Simulation summary

Crystal & Symmetry & Method & Mean atomic volume [Å3/atom] \\
\hline
HfIn$_{2}$Ru$_{8}$Sc$_{5}$ & P2/m & MACE-MPA-0 (machine-learned potential) & 17 \\